{"formula": "tetragonal ZnCaGeS4", "sg": "I-4, No. 82", "xc": "DD-RSH-CAM", "calculated lowest direct bandgap [eV]": 3.705}